First-principles data

According to HSE06 on r2SCAN geometries, the O atom (of those within 4 Å) whose 1s level changes most at an O vacancy (charge +2) in amorphous InGaZnO_x (In/Ga/Zn molar ratio 5/1/6) (remark: such values missed their lab check; a learned potential made the glass; some sites aren't minima in HSE06; some sites include a lasting rearrangement of the glass) has a mean abs(C_Q) of ¹⁷O over 5 sites coordinated by 1 In, 1 Ga and 2 Zn of 2.89 MHz and a mean abs(C_Q) of ¹⁷O bonded to 1 In and 3 Zn (5 sites) of 2.38 MHz.

At the LAK on r2SCAN geometries level, the O atom (of those within 4 Å) whose 1s level changes most at an O vacancy (charge 0) in amorphous In-Ga-Zn oxide (In:Ga:Zn = 4:2:3) (remark: such values missed their lab check; a learned potential made the glass; some sites may ionize in a larger cell; some sites include a lasting rearrangement of the glass) shows a ¹⁷O NMR quadrupolar coupling magnitude abs(C_Q), averaged over 23 sites of 3.07 MHz, a smallest magnitude of C_Q = e²qQ/h for ¹⁷O among 23 sites of 1.54 MHz, a greatest magnitude of C_Q = e²qQ/h for ¹⁷O among 23 sites of 4.76 MHz, a 1σ spread in the magnitude of C_Q(¹⁷O) across 23 sites of 0.99 MHz, a mean abs(C_Q) of ¹⁷O over 3 sites coordinated by 2 In, 1 Ga and 1 Zn of 2.03 MHz and a mean abs(C_Q) of ¹⁷O bonded to 3 In and 1 Zn (4 sites) of 2.32 MHz.

According to HSE06 on r2SCAN geometries, the O atom (of those within 4 Å) whose 1s level changes most at an O vacancy (charge +2) in amorphous InGaZnO4 of low density (4.75 g/cm³) (remark: such values missed their lab check; a learned potential made the glass; some sites aren't minima in HSE06; some sites include a lasting rearrangement of the glass) has a ¹⁷O NMR quadrupolar coupling magnitude abs(C_Q), averaged over 36 sites of 4.63 MHz, a smallest magnitude of C_Q = e²qQ/h for ¹⁷O among 36 sites of 1.72 MHz, a greatest magnitude of C_Q = e²qQ/h for ¹⁷O among 36 sites of 6.92 MHz, a 1σ spread in the magnitude of C_Q(¹⁷O) across 36 sites of 1.60 MHz and a mean abs(C_Q) of ¹⁷O bonded to 2 In and 1 Ga (5 sites) of 5.51 MHz.

At the LAK on r2SCAN geometries level, the O atom (of those within 4 Å) whose 1s level changes most at an O vacancy (charge +2) in In-Zn-O in the amorphous phase (In:Zn at. ratio 2:1) (remark: such values missed their lab check; a learned potential made the glass; some sites aren't minima in HSE06; some sites include a lasting rearrangement of the glass) shows an average of abs(C_Q) for oxygen-17 over the 4 sites where it is bound to 3 In of 3.78 MHz, a mean abs(C_Q) of ¹⁷O bonded to 3 In and 1 Zn (9 sites) of 2.28 MHz and an average of abs(C_Q) for oxygen-17 over the 12 sites where it is bound to 4 In of 2.57 MHz.

At the r²SCAN level, the O atom (of those within 4 Å) whose 1s level changes most at an O vacancy holding one H (charge +1) in amorphous Ga-Zn oxide (Ga:Zn = 1:1) (remark: such values missed their lab check; a learned potential made the glass; some sites include a lasting rearrangement of the glass) shows an average of abs(C_Q) for oxygen-17 over the 4 sites where it is bound to 3 Ga of 5.10 MHz and a mean abs(C_Q) of ¹⁷O bonded to 1 Ga and 2 Zn (4 sites) of 5.03 MHz.